Calculations on InN2Sc [No. 160] with PBE yield a lowest optical phonon frequency at Γ (imaginary shown as negative) of 108.5 1/cm. With PET-OMat-S (machine-learned potential), we obtain for GeSi6Sn [No. 111] a lowest optical phonon frequency at Γ (imaginary shown as negative) of 81.40 1/cm. With MACE-MPA-0 (machine-learned potential), we obtain for BaSrCu2O4 [Amm2] a lowest optical phonon frequency at Γ (imaginary shown as negative) of 61.71 1/cm. Calculations on Hf2N6TaTi3 [No. 8] with SevenNet-0 (machine-learned potential) yield a lowest optical phonon frequency at Γ (imaginary shown as negative) of 73.40 1/cm. With PBE+D4, we obtain for Sb2Te3 [R-3m] (at 6 GPa) a lowest optical phonon frequency at Γ (imaginary shown as negative) of 64.73 1/cm. Calculations on Cr2Ga [No. 139] with SevenNet-l3i5 (machine-learned potential) yield a lowest optical phonon frequency at Γ (imaginary shown as negative) of 105.2 1/cm. With r2SCAN, we obtain for CaGaGeH [P3m1] a lowest optical phonon frequency at Γ (imaginary shown as negative) of 142.9 1/cm. Calculations on Cu2GaInO4 [No. 164] (-2.4% biaxial strain in the (0001) plane) with PBE yield a lowest optical phonon frequency at Γ (imaginary shown as negative) of 44.77 1/cm. With Stillinger-Weber (force field), we obtain for SSeZn2 [No. 156] (-1% biaxial strain in the (0001) plane) a lowest optical phonon frequency at Γ (imaginary shown as negative) of 97.96 1/cm. Calculations on HgK4P2 [No. 166] with PBE yield a lowest optical phonon frequency at Γ (imaginary shown as negative) of 49.63 1/cm. Calculations on Fe3GeNa3O8 [No. 10] with SevenNet-l3i5 (machine-learned potential) yield a lowest optical phonon frequency at Γ (imaginary shown as negative) of 118.7 1/cm. With PBE, we obtain for Hg2S3SeZn2 [No. 156] a lowest optical phonon frequency at Γ (imaginary shown as negative) of 23.30 1/cm.